Simulation summary

Within r2SCAN, orthorhombic BiCu₂O₂(PO₄) (Pnma) is found to have a bulk modulus of 109 GPa.
Within r²SCAN+rVV10, rhombohedral HgSnBi₂ (R-3m) is found to have a bulk modulus of 55 GPa.